Calculated properties

When AgIn3As2S2 [P-4m2] (at 1.5 GPa) is calculated with r²SCAN, the lowest optical phonon at the zone centre (negative if imaginary) is 29.98 cm⁻¹. We ran PET-OMat-S (machine-learned potential) on CaLaCu4 [Imm2] and found that its lowest optical phonon at the zone centre (negative if imaginary) is 67.65 cm⁻¹. When MgCd2ZnSe4 [Pmm2] is calculated with r²SCAN, the lowest optical phonon at the zone centre (negative if imaginary) is 42.01 cm⁻¹, the mean lattice thermal conductivity at 300 K is 6.156 W/(m K) and the mean lattice thermal conductivity at 300 K with a single isotope of each element is 6.313 W/(m K). We ran r²SCAN on Ge7C [Amm2] (+1.6% biaxial strain in the (001) plane) and found that its lowest optical phonon at the zone centre (negative if imaginary) is 63.23 cm⁻¹. When ZnHgS2 [Pmn21] (+1.5% biaxial strain in the (001) plane) is calculated with PET-OMAD-S (machine-learned potential), the lowest optical phonon at the zone centre (negative if imaginary) is 19.80 cm⁻¹. When Ni3B [R-3c] is calculated with HSE, the lowest optical phonon at the zone centre (negative if imaginary) is 106.7 cm⁻¹. We ran r²SCAN on Rb5NaSOTe [P4mm] and found that its lowest optical phonon at the zone centre (negative if imaginary) is 35.40 cm⁻¹, its mean electronic relative permittivity is 2.970 and its long-wavelength refractive index (mean over directions) is 1.723. We ran r²SCAN on mercury(II) hexafluorosilicate (HgSiF6) [R-3] and found that its lowest optical phonon at the zone centre (negative if imaginary) is 112.3 cm⁻¹, its mean electronic relative permittivity is 2.377, its long-wavelength refractive index (mean over directions) is 1.542 and its birefringence (extraordinary less ordinary index) is 0.013. When WFe2Ni [P4/mmm] (at 2.5 GPa) is calculated with MACE-MPA-0 (machine-learned potential), the lowest optical phonon at the zone centre (negative if imaginary) is 120.7 cm⁻¹. When CdHg4S5 [Imm2] is calculated with GGA-PBEsol, the lowest optical phonon at the zone centre (negative if imaginary) is 23.41 cm⁻¹. When Sn5GeSi4C2 [Cm] is calculated with GGA-PBEsol, the lowest optical phonon at the zone centre (negative if imaginary) is 54.82 cm⁻¹. When In3GaAl2N6 [P3m1] (+2.4% biaxial strain in the (0001) plane, other dimensions held) is calculated with PET-OMAD-S (machine-learned potential), the lowest optical phonon at the zone centre (negative if imaginary) is 54.17 cm⁻¹. We ran GGA-PBEsol on HfSn2 [I4/mcm] and found that its lowest optical phonon at the zone centre (negative if imaginary) is 54.12 cm⁻¹. When BiSe2 [Ibam] is calculated with DFT-LDA, the lowest optical phonon at the zone centre (negative if imaginary) is -26.45 cm⁻¹. When Cr4N [Cmmm] (at 7.5 GPa) is calculated with HSE, the lowest optical phonon at the zone centre (negative if imaginary) is -187.0 cm⁻¹. We ran r²SCAN on SrZn2In [F-43m] and found that its lowest optical phonon at the zone centre (negative if imaginary) is 68.47 cm⁻¹. We ran GGA-PBEsol on LiGa3As2Te2 [P-4m2] and found that its lowest optical phonon at the zone centre (negative if imaginary) is 37.97 cm⁻¹. When WN2 [Fd-3m] is calculated with PET-OMAD-S (machine-learned potential), the lowest optical phonon at the zone centre (negative if imaginary) is 53.46 cm⁻¹. We ran r²SCAN on titanium disulfide (TiS2) [Pca21] (on the lattice of HfS2) and found that its lowest optical phonon at the zone centre (negative if imaginary) is -38.92 cm⁻¹. We ran GGA-PBEsol on Zn2HgSTe2 [Imm2] (on the lattice of Cd2HgSTe2) and found that its lowest optical phonon at the zone centre (negative if imaginary) is 24.49 cm⁻¹. When Sc4HfTiCo6 [I4/mmm] is calculated with SevenNet-0 (machine-learned potential), the lowest optical phonon at the zone centre (negative if imaginary) is 18.99 cm⁻¹. When SrSnV2O8 [P-3m1] (-4.5% biaxial strain in the (11-20) plane) is calculated with r²SCAN, the lowest optical phonon at the zone centre (negative if imaginary) is -64.68 cm⁻¹, the mean electronic relative permittivity is 3.528 and the long-wavelength refractive index (mean over directions) is 1.878. When BeCdHgSe3 [P3m1] is calculated with PET-OMat-S (machine-learned potential), the lowest optical phonon at the zone centre (negative if imaginary) is 26.62 cm⁻¹. When In7Sn2 [P-31m] (+1.6% biaxial strain in the (11-20) plane) is calculated with r²SCAN, the lowest optical phonon at the zone centre (negative if imaginary) is 25.43 cm⁻¹.